Computed values

crystal  symmetry  system  functional  remark  result
GdCrB4  Pbam  -  r2SCAN  the magnetic order is undecided  largest atom-resolved magnetic moment 6.95 μ_B; net magnetization 0.00 T; absolute DOS spin polarization at EF 0.00 %; magnetic energy difference ΔE = E_other − EFM (lowest-energy other order) -126 meV per magnetic atom
Ir1 Ru1 Ti2  Fm-3m, #225  -  r²SCAN+rVV10  -  volume per atom 14 Å3/atom
Ag1 La1 Sb2  P4/nmm, #129  neutral lanthanum-site vacancy, lanthanum chemical potential at its upper limit  r2SCAN  -  energy of formation 5.3 eV
ordered GeTe0.25Se0.75  Pmn21, #31  -  HSEsol  -  formation enthalpy -0.1 eV atom⁻¹
Ti3SbH  Pm-3m  -  r2SCAN  -  formation enthalpy -0.5 eV atom⁻¹
La4Ga6O15  Ima2  (011) surface  r2SCAN  -  surface energy per unit area 1.2 J m-2
As3 Ca2 Pd4(114)  I-4m2, #119  -  r2SCAN  -  electron work function 4.2 eV
Tb2MgNi2Cd2  Cmmm  (061) surface, no spin  r2SCAN  -  electron work function 3.5 eV